Formula & Symmetry & Case & Method & Remark & Mean strain normal to the load axis [%] \\
\hline
CsRbNbCl$_4$Br$_2$ & I$\bar{4}$m2 & -3% uniaxial deformation along [001] & r2SCAN & - & 1.073 \\
PdPt$_2$NiGe$_2$ & P3m1 & +3% uniaxial deformation along [1$\bar{1}$00] & r2SCAN & - & -1.204 \\
Zn$_3$STe$_2$ & P3m1 & +0.5% uniaxial deformation along [1$\bar{1}$00] & HSE06 & - & -0.131 \\
BaSr$_2$Ti$_3$O$_9$ & P$\bar{3}$m1 & +0.8% uniaxial deformation along [11$\bar{2}$0] & r2SCAN & - & -0.180 \\
TiNi$_3$Ge$_2$ & P6$_3$/mmc & -2.4% uniaxial deformation along [0001] & r2SCAN & - & 0.583 \\
K$_5$PdAgO$_2$ & P4/mmm & +2% uniaxial deformation along [001] & HSE06 & - & -0.331 \\
NbMoSeTe3 & P-6m2 & -2.25% uniaxial strain along [1-100] & r²SCAN+rVV10 & - & 0.641 \\
Ti4Al3 & P6/mmm & +1% uniaxial strain along [11-20] & r2SCAN & - & -0.171 \\
NbS$_2$ & R$\bar{3}$m & +4.5% uniaxial deformation along [1$\bar{1}$00] & r²SCAN+D3(BJ) & - & -0.874 \\
Cs$_2$NaNbOF$_5$ & I4mm & -1% uniaxial deformation along [110] & r2SCAN & - & 0.325 \\
BaLaTi2N5 & P4/mmm & +0.5% uniaxial strain along [001] & r2SCAN & - & -0.116 \\
lithium niobate-type MgTiO$_3$ & - & +1.5% uniaxial deformation along [1$\bar{1}$00] & HSE06 & - & -0.418 \\
Cs2InH5 & P4/mmm & +1% uniaxial strain along [110] & HSE06 & - & -0.294 \\
BaZnO$_2$ & P3$_1$21 & +1% uniaxial deformation along [0001] & HSE06 & - & -0.332 \\
Sc$_2$CrNi$_9$ & P4/mmm & +0.5% uniaxial deformation along [001] & PBEsol & - & -0.169 \\
Ga3PAsSb & P3m1 & +2% uniaxial strain along [0001] & r2SCAN & - & -0.345 \\
Sc2InN & R-3m & +1% uniaxial strain along [0001] & r2SCAN & - & -0.168 \\
VCu$_8$ & I4/mmm & +1.5% uniaxial deformation along [001] & PBEsol & not the ground state & -0.633 \\
InGa$_4$N$_2$As$_3$ & R3m & -1.2% uniaxial deformation along [11$\bar{2}$0] & PBEsol & - & 0.349 \\
Hf$_2$PdNi$_3$Al$_2$ & P3m1 & -1.5% uniaxial deformation along [11$\bar{2}$0] & r2SCAN & - & 0.507 \\
FeMn$_3$Ni$_3$ & R3m & +0.8% uniaxial deformation along [0001] & r2SCAN & - & -0.155 \\
MgPb$_3$S$_2$SeTe & I4mm & +1.6% uniaxial deformation along [110] & r2SCAN & - & -0.535 \\
V$_5$Ru$_2$Fe & I4/mmm & -1% uniaxial deformation along [001] & r2SCAN & - & 0.265 \\
SnPb$_4$Se$_5$ & R$\bar{3}$m & -1.2% uniaxial deformation along [1$\bar{1}$00] & r2SCAN & - & 0.375 \\
TiCo5Al4 & P4/mmm & +1% uniaxial strain along [110] & PBEsol & - & -0.219 \\
La$_2$Ni$_3$ZnSb$_4$ & P$\bar{4}$m2 & +1% uniaxial deformation along [110] & PBEsol & - & -0.361 \\
RuAl$_2$ & I4/mmm & -0.5% uniaxial deformation along [001] & r2SCAN & - & 0.135 \\
Ta2Ir & I4/mmm & -2% uniaxial strain along [001] & r2SCAN & - & 0.833 \\
AgAlSiTe4 & I-4 & +2.4% uniaxial strain along [001] & HSE06 & - & -0.895 \\
Ti$_3$Co$_3$GeSi$_2$ & P$\bar{6}$ & +1.5% uniaxial deformation along [0001] & r2SCAN & - & -0.464 \\
2H β-GaSe & - & +2% uniaxial deformation along [11$\bar{2}$0] & HSE06+D3 & - & -0.603 \\
MgHg$_5$SeTe$_5$ & P3m1 & -2.25% uniaxial deformation along [1$\bar{1}$00] & r2SCAN & - & 0.797 \\